Ba2Cu4Zn3Ga (space group P-4m2, no. 115) | SevenNet-0 (machine-learned potential) (remark: without LO-TO splitting) | highest zone-center phonon frequency 137 cm⁻¹
Zr2Au4Cd3 (space group C2/m, no. 12) | PET-MAD-S 1.6 (machine-learned potential) (remark: without LO-TO splitting) | highest zone-center phonon frequency 159 cm⁻¹
TiTaNbN3 (space group P3m1, no. 156) | PET-OMat-S (machine-learned potential) (remark: without LO-TO splitting) | highest zone-center phonon frequency 536 cm⁻¹
Ta2NbAl5 (space group I4/mmm, no. 139) | PET-OMAD-S (machine-learned potential) (remark: without LO-TO splitting) | highest zone-center phonon frequency 322 cm⁻¹
C14H12F12I2N2 (space group P-1, no. 2), at 6 GPa | r2SCAN+D3(BJ) (remark: without LO-TO splitting) | highest zone-center phonon frequency 3225 cm⁻¹
NaF5 (space group I4_1/amd, no. 141) | PET-MAD-S 1.6 (machine-learned potential) (remark: without LO-TO splitting) | highest zone-center phonon frequency 617 cm⁻¹
Ni2Au (space group P-3m1, no. 164) | DFT-LDA (remark: without LO-TO splitting) | highest zone-center phonon frequency 276 cm⁻¹
Cd2Si (space group Fm-3m, no. 225) | DFT (PBEsol) (remark: without LO-TO splitting) | highest zone-center phonon frequency 194 cm⁻¹
KSiO2H (space group Cmcm, no. 63) | DFT (PBEsol) (remark: without LO-TO splitting) | highest zone-center phonon frequency 2109 cm⁻¹
PbB2O4 (space group Cccm, no. 66) | MACE-MPA-0 (machine-learned potential) (remark: without LO-TO splitting) | highest zone-center phonon frequency 1065 cm⁻¹
MgAl2PbO6 (space group R3) | DFT (PBEsol) (remark: without LO-TO splitting) | highest zone-center phonon frequency 679 cm⁻¹
Hg2MgTe3 (space group P-3m1, no. 164) | PET-OMat-S (machine-learned potential) (remark: without LO-TO splitting) | highest zone-center phonon frequency 163 cm⁻¹
Hg3ZnS2Te2 (space group P3m1, no. 156) | SevenNet-0 (machine-learned potential) (remark: without LO-TO splitting) | highest zone-center phonon frequency 251 cm⁻¹
Lu9Al3O2 (space group P-3m1, no. 164) | PET-OMat-S (machine-learned potential) (remark: without LO-TO splitting) | highest zone-center phonon frequency 362 cm⁻¹
Mg2Zn3Se3Te2 (space group R3m, no. 160) | SevenNet-0 (machine-learned potential) (remark: without LO-TO splitting) | highest zone-center phonon frequency 309 cm⁻¹
ZnAlSbSe (space group R3m, no. 160) | MACE-MPA-0 (machine-learned potential) (remark: without LO-TO splitting) | highest zone-center phonon frequency 319 cm⁻¹